DFT results

| Crystal | Case | Theory | Remark | Energy of the transition state with respect to the separated reactants [eV] | Activation energy E_a referenced to the adsorbed state [eV] | E_TS(inhibited) − E_TS(uninhibited), each at its best site [eV] |
|---|---|---|---|---|---|---|
| hydroxylated m-HfO₂(1̄11) (2.3 terminal OH/nm², 2.3 bridging OH/nm²) | reaction Hf(NMe2)4 → Hf(NMe2)3* + NMe2* (Hf(NMe2)4 = tetrakis(dimethylamido)hafnium) at a full inhibitor layer of aniline (bound by aniline + OH* → C6H6N* + H2O; 4.6 per nm²), less one molecule per cell,, surface cell area 1.31 nm² | rev-vdW-DF2//r²SCAN+rVV10 | not checked against measurements; from a constrained structure, not a true saddle | 3.75 | 4.36 | 5.43 |